First-principles data

Crystal	Case	Theory	Remark	Interfacial Al–W contact density (Al in the film, W in the electrode) [per nm²]	d$_{min}$(Al_film–W_electrode) [angstrom]	⟨d⟩ of Al(film)–W(electrode) contacts [angstrom]
WZ AlN(0001) between W-terminated WN(0001) plates with no voltage across them	8 cation planes thick, NiAs-type WN strained to fit the film, abrupt single-domain model, at the interface that the polarization points toward	r2SCAN+rVV10	not checked against measurements	27.5	2.76	3.04